Simulation summary

HfTe2Cl2 (space group C2/m, No. 12) by r2SCAN+D3(BJ) → mean density of states in a window of roughly ±0.4 eV centred on E_F 0.171 states/eV per atom
Mg2Ni3In (space group P63/mmc, No. 194), neutral missing In atom, 36-atom simulation cell by r²SCAN → mean density of states in a window of roughly ±0.4 eV centred on E_F 0.753 states/eV per atom
Y8GeAs4S3 (space group R-3m) by DFT-LDA → mean density of states in a window of roughly ±0.4 eV centred on E_F 0.243 states/eV per atom
Pb6SeTe5 (space group Pmmm), Cl substituting for Te (site 3 of 3), 1 in 10 by GGA-PBEsol → calculated gap between the highest occupied and lowest unoccupied levels 0.000 eV
epsilon-Fe by PBEsol+DMFT → largest local d moment surviving at long times in the paramagnet 0.325 μ_B, largest instantaneous d-shell magnetic moment 1.855 μ_B
rock-salt PbPo(001) surface, 13.1 Å thick by HSE → nearest-neighbor distance averaged over all atoms 3.116 Å, distance between the top and bottom atomic planes of the slab 10.26 Å, shortest interatomic distance 3.103 Å
4H-ZnS (space group P63mc), B substituting for Zn (site 2 of 2), 1 in 16 by r²SCAN (remark: doubtful: the moment doesn't fit the electron count, so bands are partly filled on this k-mesh) → total spin magnetic moment of the cell 0.667 μ_B, maximum local spin moment 0.135 μ_B
Ti2AlC MAX phase (space group P63/mmc, No. 194), vanadium atom occupying an Al lattice site, 1 of 8 replaced by mTASK → mean density of states in a window of roughly ±0.4 eV centred on E_F 0.414 states/eV per atom, spin polarisation near the Fermi level 0.49 %, total spin magnetic moment of the cell 3.47 μ_B, maximum local spin moment 2.737 μ_B
Mn2Fe5(001) surface (space group P-1, No. 2), 12.3 Å thick by r²SCAN → mean density of states in a window of roughly ±0.2 eV centred on E_F 0.730 states/eV per atom, maximum local spin moment 4.092 μ_B
SrRhZn (space group Pnma, No. 62) by HSEsol+SOC → calculated E_g 0.00 eV
MgPb2S2Se (space group P3m1), (11-20) surface, 6.1 Å film by HSE → electron affinity 3.66 eV
Zr2NiSi2 (space group C2/m, No. 12) by r²SCAN → a-axis lattice constant 9.822 Å, lattice parameter b 3.884 Å, lattice constant c 9.499 Å